compound  space group  case  functional  remark  result
gaseous AlMe2(NEt2)  -  name: (diethylamido)dimethylaluminium  ωB97M-V//ωB97X-D3(BJ)  the ion is at best metastable  weight of Al-centered 3p orbitals in the relaxed anion's excess-electron orbital 46 %; weight of Al-centered 3s orbitals in the relaxed anion's excess-electron orbital 14 %; weight of H-centered 1s orbitals in the relaxed anion's excess-electron orbital 7 %; weight of N-centered 2p orbitals in the relaxed anion's excess-electron orbital 5 %; weight of C-centered 2p orbitals in the relaxed anion's excess-electron orbital 4 %; weight of C-centered 2s orbitals in the relaxed anion's excess-electron orbital 4 %
hydroxylated α-Al2O3(0001) surface with 15.3 bridging OH groups per nm²  -  surface O atom (bonded to H and 2 Al, and to Hf of the adsorbate; donating an H bond to O; level with the adsorbate-free surface's top heavy atom) beside the adsorbed product of the step O-H* + O-HfCl3* → (O)2HfCl2* + HCl (earlier: HfCl4 binds at O-H and loses Cl as HCl), at a coverage of 0.73/nm²  r²SCAN on r²SCAN+rVV10 geometries  the product may have lower forms  ground-state Bader charge of O -1.49 e; final-state partial charge on O from Bader analysis, including the charge of the core hole -1.07 e
NaCl-type YS  -  -  LAK  not checked against measurements  resistivity–mean free path product, constant-λ approximation 9.99 ×10⁻¹⁶ Ω m²
yttrium cobalt boride (YCo2B2)  No. 139  r2SCAN lattice parameters and atomic positions  r²SCAN + SOC  -  specific Sharvin conductance, (001) plane 0.665 ×10¹⁵ S/m²; specific Sharvin conductance, (100) plane 0.428 ×10¹⁵ S/m²; specific Sharvin conductance, (110) plane 0.476 ×10¹⁵ S/m²; specific Sharvin conductance, (101) plane 0.478 ×10¹⁵ S/m²; specific Sharvin conductance, (111) plane 0.484 ×10¹⁵ S/m²
Ge  -  substitutional aluminum, charge state -1  r²SCAN  -  Al off-site displacement Δr 0.00 Å
organosilicate glass (SiCOH) with CH3/Si = 1 (Si22C22O33H66 model)  -  reaction Si-CH3 + HCl → Si-Cl + CH4 of one molecule with one Si-CH3 bond, at one 1.85 Å bond picked for a low product, with the attacked Si bonded to 2 O and 2 C, and the leaving C to 3 H and 1 Si at angles of 110°, 111° and 112° to the bond, with the molecule beside it, before it reacts  r²SCAN+rVV10  the glass is a bond-switching model  Bader charge on the attacked Si atom 3.05 e; atoms-in-molecules (AIM) net charge of the leaving carbon -0.72 e; Bader effective charge of the Cl atom originating from the molecule -0.30 e; net Bader charge on the transferring H 0.30 e
B1-phase Al0.67Sc0.33N with Zn occupying 4.17% and Ti occupying 4.17% of cation sites  -  zero stress, one Al28Sc16Ti2Zn2N48 special quasirandom structure (SQS)  PBEsol  the same calculation in HSE06 missed its lab check  computed VBM–CBM gap (counting any defect levels) 0.96 eV
reaction Ru(acac)(CO)* → Ru(acac)* + CO* on Ru(10-11)  -  acac: acetylacetonate  harmonic transition-state theory on optB88-vdW//rev-vdW-DF2  the same calculation in rev-vdW-DF2 missed its lab check on barriers  log10 of the rate constant of the forward reaction in s⁻¹ at 200 °C 8.3; log10 of the rate constant of the forward reaction in s⁻¹ at 300 °C 9.1; log10 of the rate constant of the forward reaction in s⁻¹ at 400 °C 9.7
adsorbate layer of SiF on NbSi2(10-12) with Si termination  -  surface cell area 1.53 nm²  optB88-vdW//rev-vdW-DF2  not checked against measurements  adsorbate formation energy, averaged over all adsorbates at 0.7/nm², with respect to HF(g), SiH4(g) and H2(g) -1.78 eV; adsorbate formation energy, averaged over all adsorbates at 2.0/nm², with respect to HF(g), SiH4(g) and H2(g) -1.81 eV; adsorbate formation energy, averaged over all adsorbates at 3.9/nm², with respect to HF(g), SiH4(g) and H2(g) -1.76 eV; adsorbate formation energy, averaged over all adsorbates at 7.8/nm², with respect to HF(g), SiH4(g) and H2(g) -1.54 eV; adsorbate formation energy, averaged over all adsorbates at 9.8/nm², with respect to HF(g), SiH4(g) and H2(g) -1.37 eV
tellurantimony (Sb2Te3)  -  substitutional chlorine impurity at the tellurium site, substitutional site 3a, coordination number 6 with Sb ligands, mean bond length at the site 3.17 Å  HSE06 + a hydrogenic model with r²SCAN's band mass  an unsure finite-size correction; spin-orbit coupling matters here, and is left out; this method missed its lab check  trap level Et − Ev (+1/0) 0.43 eV; trap depth Ec − Et (+1/0) 0.00 eV
monoclinic HfO2  -  complex formed by a substitutional lanthanum impurity at the hafnium site and an oxygen vacancy, at the O site with 3 Hf neighbors (average distance 2.08 Å), spin moment 1 μB in the 0 charge state and 0 μB in the -1 charge state  HSE06  the host also self-traps holes; such values missed their lab check  PL band width W(0 K) for hole capture by the -1 state 0.48 eV
polar dissociation of an isolated GeH3(CF3) molecule to GeH3⁺ and CF3⁻ by electron impact  -  -  CCSD(T)//ωB97X-D3(BJ)  not checked against measurements  thermodynamic threshold (T = 0 K) 9.51 eV
H–N bond scission of NH* to H* + N* over Mo(321)  -  -  rev-vdW-DF2  -  N–H distance in the transition state, breaking bond 1.43 Å; TS imaginary mode frequency with a frozen slab (absolute value) 1338 1/cm; net QTAIM charge on the adsorbate in the transition state -1.19 e; ΔZPE‡ (forward) -0.16 eV
single Zr-for-Ir substitution 2.3 Å under the mixed Al–Ir termination of IrAl(110)  -  -  r²SCAN+rVV10 on rescaled rev-vdW-DF2 geometries  the same calculation in rev-vdW-DF2 missed its lab check on pure metals  Zr-for-Ir substitution energy vs. solid zirconium and iridium 0.84 eV; segregation energy ΔE_seg referenced to a like site 4.4 Å beneath the surface (negative values favour this site) -1.65 eV
aluminum nitride (AlN)  -  complex formed by an aluminum vacancy and hydrogen at an interstitial site, charge +1, spin 3/2, about Cs symmetry, nucleus: Al with 4 N at 1.87 to 1.89 Å, 1.89 Å from the atom with the most spin  PBEsol on HSE06 geometries  a state with opposed spins is lower; the ground state is unsure  aluminum-27 nuclear quadrupole coupling eQV_zz/h 3.94 MHz; atomic spin population (Voronoi partitioning) 0.001 electrons
a-InGaZnO (In:Ga:Zn = 2:1:2)  -  In atom (bonded to 5 O; 3.92 Å from the defect) at interstitial H (charge -1; as H on metal; nearest metals Ga at 1.7 Å, In at 1.9 Å, In at 3.0 Å, Ga at 3.0 Å and In at 3.2 Å)  HSE06 on r²SCAN geometries  such values missed their lab check, which had only other elements; a learned potential made the glass; usually not the lowest form at this charge  ¹¹⁵In C_Q 278 MHz
splitting of CH3CCHCCH2* into CH3CCH* + CH2C* on the mixed aluminum/rhodium-terminated RhAl(110) surface  -  -  harmonic transition-state theory on rev-vdW-DF2  this method missed its lab check on barriers; the barrier may be too low, as DFT didn't follow the whole path  log10 of the rate constant of the forward reaction in s⁻¹ at 200 °C 0.7; log10 of the rate constant of the forward reaction in s⁻¹ at 300 °C 2.9; log10 of the rate constant of the forward reaction in s⁻¹ at 400 °C 4.5; log10 of the reverse rate constant in s⁻¹ at 300 °C, per site at unit coverages 3.6
CHCHCHC(ads) on Ir(211)  -  -  RPBE//rev-vdW-DF2  the same calculation in rev-vdW-DF2 missed its lab check  formation energy referenced to gas-phase CH4 and H2 4.49 eV
gaseous AlCl(AsH3)  -  name: (arsine)chloroaluminium  ωB97X-D3(BJ)  -  Hirshfeld charge of the aluminum atom 0.18 e; Hirshfeld charge of the chlorine atom -0.27 e; Hirshfeld charge on the arsine ligand 0.09 e
a-InGaZnO (In:Ga:Zn = 2:2:1)  -  O atom (bonded to 1 In, 1 Ga and 2 Zn; 3.49 Å from the defect) at interstitial H (charge +1; as a hydroxyl; nearest metals Ga at 2.3 Å, Ga at 2.5 Å, Ga at 2.5 Å, In at 2.6 Å and Zn at 3.0 Å)  HSE06 on r²SCAN geometries  such values missed their lab check; a learned potential made the glass  ¹⁷O quadrupole coupling C_Q (eQV_zz/h) 2.80 MHz
aq. reaction producing HfF3(OOH) + Si(OH)4 from H2O2 + Si(OH)3(OHfF3)  -  1 M in pure H2O, no dissociation, no explicit solvent waters  DLPNO-CCSD(T)/CBS//B3LYP-D4 plus ωB97M-V/SMD solvation  checked against only a few measurements  free-energy change ΔG from reactants to products at 25 °C 3.1 kJ mol⁻¹
the gas-phase dissociation Hf(SiMe3)Cl3 → HfCl3 + SiMe3  -  -  PBE0-D3(BJ)//ωB97X-D3(BJ)  not checked against measurements  BDE at 0 K 2.65 eV
wurtzite AlN with 16.7% B and 16.7% Lu on the cation sublattice  -  cell and ions relaxed to zero stress, one Al32B8Lu8N48 SQS cell, single ferroelectric domain  r²SCAN+rVV10  not checked against measurements  elastic stiffness coefficient c11 (Voigt notation) 306 GPa; elastic stiffness coefficient c12 (Voigt notation) 136 GPa; elastic stiffness coefficient c13 (Voigt notation) 117 GPa; elastic stiffness coefficient c33 (Voigt notation) 272 GPa; elastic stiffness coefficient c44 (Voigt notation) 102 GPa
4H-SiC  -  iron at an interstitial site, 4H polytype, charge 0, spin 1, about C3v symmetry, nucleus: Si with 4 C at 1.84 to 1.88 Å, 3.67 Å from the atom with the most spin  HSE06  the isotropic part lacks core polarization  ²⁹Si isotropic hyperfine coupling constant 7.96 MHz; anisotropic ²⁹Si hyperfine constant b (A∥ = a + 2b) -0.09 MHz